DFT results

Sr3Al2Si2 in Immm, relaxed using the r2SCAN functional, a the shortest axis and c the longest / LAK / mean Fermi velocity vF 4.80 ×10⁵ m/s
AgMo6S8 in R-3, r2SCAN structure / r2SCAN meta-GGA / mean Fermi velocity vF 2.16 ×10⁵ m/s
SrAu2 in Imma, relaxed using the r2SCAN functional, a the shortest axis and c the longest / r²SCAN + spin-orbit coupling / mean Fermi velocity vF 8.45 ×10⁵ m/s
rhenium monosilicide in P2_13, r2SCAN-relaxed structure / DFT (PBEsol) / mean Fermi velocity vF 3.41 ×10⁵ m/s
LaIr2Si2 in I4/mmm, r2SCAN structure / r²SCAN + spin-orbit coupling / mean Fermi velocity vF 6.29 ×10⁵ m/s
GeP3 in R-3m, r2SCAN structure / HSE06 hybrid DFT / mean Fermi velocity vF 9.28 ×10⁵ m/s
ScPt2In in Fm-3m, r2SCAN-relaxed structure / r²SCAN + spin-orbit coupling (remark: the lattice has imaginary phonons at 295 K in one or more functionals) / mean Fermi velocity vF 7.76 ×10⁵ m/s
La3Pd4Ge4 in Immm, relaxed using the r2SCAN functional, a the shortest axis and c the longest / r2SCAN meta-GGA / mean Fermi velocity vF 4.21 ×10⁵ m/s
La5Pb3As in P6_3/mcm, r2SCAN-relaxed structure / HSE06 hybrid DFT (remark: its Fermi surface is small, so slight doping could change this greatly; this method found a gap on its coarse mesh, which may be false) / mean Fermi velocity vF 2.39 ×10⁵ m/s
WP2 in Cmc21, r2SCAN structure, axes a < c < b / DFT (PBEsol) / mean Fermi velocity vF 4.60 ×10⁵ m/s
KCu4Se3 in P4/mmm, r2SCAN structure / r²SCAN + spin-orbit coupling / mean Fermi velocity vF 3.31 ×10⁵ m/s
LaRhSi in P213, r2SCAN structure / LAK / mean Fermi velocity vF 4.09 ×10⁵ m/s